Compound & Symmetry & Method & Largest S–ligand distance in the first coordination shell [Å] \\
\hline
orthorhombic HfP$_{2}$S$_{6}$ & No. 43 & DFT (r2SCAN) & 2.031 \\